{"compound": "alpha-Al2O3", "space_group": "R-3c", "system": "Ge on Al's site next to Zr on Al's site, charge -1, spin 1/2, about C3 symmetry, nucleus: Zr with 6 O at 2.01 to 2.18 Å, part of the defect, 2.68 Å from the atom with the most spin", "method": "DFT-HSE06", "f component of the site's PAW-sphere spin magnetisation [electrons]": 0.001}